Calculated properties

At the r2SCAN level, an O atom (bonded to 3 In; 3.14 Å from the defect) at an O vacancy holding two H (charge +2; as one H on metal and a hydroxyl; the missing O was bonded to 1 In and 2 Ga; nearest metals Ga at 1.7 Å, Ga at 2.2 Å, In at 2.4 Å, In at 3.2 Å and Ga at 3.4 Å) in amorphous ternary oxide containing indium and gallium in a mole ratio of 3 to 1 (remark: not checked against measurements; a learned potential made the glass; includes a lasting rearrangement of the glass; without the cell's charged background, about 0.2 eV higher per unit of positive charge; with the core hole its sign may differ) shows an initial-state oxygen 1s core-electron binding energy minus its mean value in the film without defects of -0.33 eV and an initial-state contribution to the O 1s binding energy shift, referenced to the same atom with no defect present of 0.16 eV.

According to r2SCAN, GeO₂/Ge(001) interface with a nearby oxygen vacancy (0.6 Å into the amorphous GeO2 from interface 1, total charge 0, reaction: Ge-Ge + H2 → Ge-H + H-Ge) (remark: one path at one site in one model; the bonds that change differ from those named; may include a change elsewhere in the stack; not checked against measurements) has a formation energy of the initial state from the neutral site and gas-phase H₂ of 0.15 eV, a ΔE_TS vs. neutral site + H₂(g) of 1.18 eV and a relative energy of the final state (zero: separated neutral site and H₂ gas molecule) of -0.58 eV.

According to rev-vdW-DF2, CH₃C(CH₃)NH on Mo(111) has a ΔZPE of adsorption of -0.03 eV, a Bader net charge Q_ads of -0.83 e, a work function shift on adsorption at 1 adsorbate per 1.2 nm² of -0.46 eV and an ω_max of the adsorbate (harmonic) of 3304 cm^-1.

According to rev-vdW-DF2 with HSE06 band edges, a Co interstitial defect (Coᵢ) in carbon (C) (space group Fd3̄m) (chemical potentials referenced to the elemental phases) (remark: a lower state may be missing; not checked against measurements) has a formation energy ΔE_f with the Fermi level at the center of the bandgap of 14.48 eV and a favored charge state for the Fermi level at the gap center of 0.00 e.

At the RPBE//rev-vdW-DF2 level, atomic I adsorbed on W(110) (remark: the same calculation in rev-vdW-DF2 missed its lab check on binding energies) shows a harmonic free energy of adsorption at 10 Pa and 200 °C of -2.00 eV, a harmonic free energy of adsorption at 10 Pa and 300 °C of -1.79 eV and a harmonic free energy of adsorption at 10 Pa and 400 °C of -1.58 eV.

At the RPBE//rev-vdW-DF2 level, the dissociation step *CCHCHCHCCHCHC → *CHCHCHC + *CCHCHC on the (111) facet of Rh shows an activation energy (E_a) relative to the adsorbed reactant state of 1.23 eV.

According to r2SCAN, interstitial C next to interstitial O in diamond cubic Si (space group Fd-3m) (in its lowest form at each charge) has a (1+/0) level relative to the valence band maximum of 0.16 eV, a pressure derivative of the (+1/0) level position above the valence-band maximum of -8 meV/GPa and a pressure coefficient of the (+1/0) transition level relative to the conduction band, as depth below the CBM of -9 meV/GPa.

At the LAK on r2SCAN geometries level, an O vacancy holding one H (charge 0; with one electron trapped on metals) in amorphous In-Ga oxide (In:Ga = 1:5) (remark: not checked against measurements; a learned potential made the glass; such forms are almost never the stable ones; some sites may ionize in a larger cell; some sites aren't minima in HSE06) shows a σ of the entire EPR pattern (In, Ga and H hfs), avg. of 13 sites of 286.2 mT, an rms width of the whole ESR spectrum from In, Ga and H hyperfine splittings (smallest of 13 sites) of 119.6 mT, a second-moment width √M_2 of the whole EPR spectrum from In, Ga and H hyperfine couplings (highest of 13 sites) of 676.6 mT and a standard deviation (1σ) across 13 sites of the overall rms ESR linewidth from In, Ga and H hyperfine coupling of 188.3 mT.

At the r2SCAN+rVV10//rev-vdW-DF2 level, the dissociation step *CHCC → *CH + *C2 on the (111) facet of Ni (remark: the same calculation in rev-vdW-DF2 missed its lab check) shows an activation energy (E_a) relative to the adsorbed reactant state of 1.20 eV.

According to HSE06, interstitial H next to interstitial N in wurtzite GaN (space group P63mc) (in its lowest form at each charge) (remark: the pair may not be bound; not checked against measurements) has a (2+/1+) level relative to the valence band maximum of 0.05 eV, a pressure derivative of the (+2/+1) level position above the valence-band maximum of -12 meV/GPa and a pressure coefficient of the (+2/+1) transition level relative to the conduction band, as depth below the CBM of 50 meV/GPa.

According to HSE06, near-interfacial H_i defect in an a-HfO₂/a-Al₂O₃ stack (distance to interface 2 = 0.3 Å, in a-Al₂O₃, CN(O) = 1 at q = +1, CN(Hf) = 2 at q = -1) (remark: one site in one model) has a net spin magnetic moment in charge state 0 of 1 Bohr magnetons, a nearest-neighbor distance of the H atom, to Hf, charge state 0 of 2.176 angstrom, an IAO charge of the H atom, charge state 0 of 0.06 e and a largest Hirshfeld atomic magnetic moment, on H, in charge state 0 of 0.31 Bohr magnetons.

According to r2SCAN+rVV10//rev-vdW-DF2, COH adsorbed at the Si-terminated (011) face of MnP-structured RhSi, with axes b < a < c (remark: the same calculation in rev-vdW-DF2 missed its lab check) has a formation energy referenced to gas-phase CH₄, H₂O and H₂ of 2.78 eV.

At the rev-vdW-DF2 on r2SCAN+rVV10 geometries level, one NH3 molecule in PSG with a 1:8 P:Si atomic ratio (modeled as Si₃₂P₄O₇₄) (at the bottleneck of one simulation cell, within a ring of 8 Si and 8 O, centered 1.89 Å from the nearest atom of the unperturbed glass, shortest contact H···O 1.95 Å) (remark: not checked against measurements; the glass is a bond-switching model; a lower path may be missing) shows a permeation barrier (highest point on the lowest-barrier path through the glass, relative to the free gas) of 0.61 eV and a diffusion barrier (highest point on the lowest-barrier path through the glass, relative to the lowest-energy site) of 1.33 eV.

According to RPBE + harmonic transition-state theory on rescaled rev-vdW-DF2 geometries and vibrations, H out-diffusion at the Al/Sc-terminated Al₃Sc(111) surface (the most weakly bound atom of an adsorbed layer of 10.3 H atoms/nm² (9 per cell), with the others left on the surface, from its most stable site 2.15 to 4.3 Å deep to that up to 2.15 Å deep, no tunneling) (remark: not checked against measurements) has a common logarithm of the first-order rate constant (s⁻¹) at 200 °C of 12.6, a common logarithm of the first-order rate constant (s⁻¹) at 300 °C of 12.7 and a common logarithm of the first-order rate constant (s⁻¹) at 400 °C of 12.8.

According to PBE0-D3(BJ), gaseous MoCl(OH)4 has a central-atom-to-ligand Mo-Cl distance of 2.413 angstrom, a shortest Mo-O bond in the coordination sphere of the central atom of 1.852 angstrom, a longest Mo–O coordination distance at the Mo center of 1.870 angstrom, an IAO net atomic charge on the central molybdenum atom of 1.77 e and a QTAIM charge on the central Mo of 2.58 e.

According to HSE06, C replacing N (CN) in wurtzite aluminium nitride (net spin moment: 2 μB for charge +1, 1 μB for charge 0) has a ΔQ (+1/0) of 1.33 amu^½ Å and a maximum displacement of any atom between the q = +1 and q = 0 geometries of 0.15 angstrom.

At the r2SCAN+rVV10 level, a slab model of the orthorhombic Pca21 Hf₀.₅Zr₀.₅O₂ (101) surface (free-standing, 12 cation layers) (polar c axis, layer-by-layer Hf/Zr ordering, OH⁻ and H⁺ adsorbed on the positive and negative faces respectively, each at 1 per 37 Å²) (remark: not checked against measurements) shows a layer-averaged cation Bader charge (cation layer 7, numbered from the positive face of the polarisation) of 2.67 e, a layer-averaged cation Bader charge (cation layer 8, numbered from the positive face of the polarisation) of 2.67 e, a layer-averaged cation Bader charge (cation layer 9, numbered from the positive face of the polarisation) of 2.67 e, a layer-averaged cation Bader charge (cation layer 10, numbered from the positive face of the polarisation) of 2.67 e, a layer-averaged cation Bader charge (cation layer 11, numbered from the positive face of the polarisation) of 2.67 e and a layer-averaged cation Bader charge (cation layer 12, numbered from the positive face of the polarisation) of 2.60 e.

At the HSE06 level, C replacing B (CB) in Al₇BN₈ (space group Cm) (atomically ordered alloy) shows a minimum C–N interatomic distance in charge state +1 of 1.41 angstrom, an off-center distance of the C dopant, charge state +1 of 0.52 angstrom, a minimum C–N interatomic distance in charge state 0 of 1.47 angstrom, an off-center distance of the C dopant, charge state 0 of 0.47 angstrom, a minimum C–N interatomic distance in charge state -1 of 1.54 angstrom and an off-center distance of the C dopant, charge state -1 of 0.95 angstrom.

According to ωB97M-V//ωB97X-D3(BJ), gaseous TiF3(NMe2) (name: (dimethylamido)trifluorotitanium) has a N 2p AO contribution to the ionized MO (vertical ionization) of 61 %, a H 1s AO contribution to the ionized MO (vertical ionization) of 17 %, a Ti 3d AO contribution to the ionized MO (vertical ionization) of 12 %, a C 2p AO contribution to the ionized MO (vertical ionization) of 5 %, a F 2p AO contribution to the ionized MO (vertical ionization) of 4 % and a root-mean-square (RMS) radius of the orbital from which the electron is removed in vertical ionization of 1.6 angstrom.

According to r2SCAN+rVV10, a short-circuited SrRuO₃/BaTiO₃/SrRuO₃ (001) capacitor with a tetragonal P4mm film and SrO-terminated electrodes (17 cation planes thick, ending in TiO2, cubic perovskite SrRuO3 strained to fit the film, abrupt single-domain model, with Zr in place of all the outermost cations at its top interface, polarized toward the top interface) (remark: not checked against measurements) has a zero-field P_⊥ of the film-center structure of 28.4 μC/cm2, an electric displacement field (D) at the film midplane of 27.5 μC/cm2, an out-of-plane strain at the film center relative to bulk with the same in-plane lattice parameters of -0.5 % and a mean out-of-plane polar cation–anion off-centring in the bulk material of 0.14 angstrom.

At the TASK level, an O vacancy near the interface of amorphous SiO2 on amorphous InGaZnO4 (model 2) (5.5 Å into the amorphous InGaZnO4 from interface 2, at a site bonded to 3 Ga + 1 In) (remark: one site in one model; shallow levels aren't counted; a lower structure may be missing) shows a thermodynamically stable charge state for all Fermi levels in the gap of amorphous InGaZnO₄ of 2 e.

At the r2SCAN level, an O interstitial defect neighboring an O interstitial defect (Oᵢ–Oᵢ) in beta-trisilicon tetranitride (charge 0, C1 symmetry, local vibrational mode: the 2nd highest of 2 found about its light atoms, in a phonon gap) (remark: further local modes may be missing; may lie within the host's longitudinal optical band) shows a fraction of the mode's kinetic energy localized on the defect's N atom of 0.32, a fraction of the mode's kinetic energy on a Si atom 1.58 Å from the defect's O atom of 0.22, a squared amplitude of the normalized mass-weighted eigenvector on one N atom at a distance of 1.24 Å from the defect N of 0.21 and a vibration angle of the defect's N atom with respect to the c-axis of 76 deg.

According to B2GP-PLYP-D3(BJ)//ωB97X-D3(BJ), gaseous TaF5(C2H4) (name: (ethylene)pentafluorotantalum) (remark: not checked against measurements; DFT may falsely share the charge between the ion's pieces) has an adiabatic ionisation energy (cation relaxes to weakly associated fragments) of 10.21 eV.

At the LAK on r2SCAN geometries level, an O atom (bonded to 2 In and 1 Ga; 3.76 Å from the defect) at an O vacancy (charge 0; the missing O was bonded to 1 In and 2 Ga; nearest metals Ga at 1.4 Å, In at 1.9 Å, Ga at 2.0 Å, In at 3.5 Å and In at 3.6 Å) in amorphous mixed oxide of indium, gallium and zinc in the atomic proportions 4:1:1 (remark: such values missed their lab check; a learned potential made the glass) shows a C_Q(¹⁷O) of 4.64 MHz.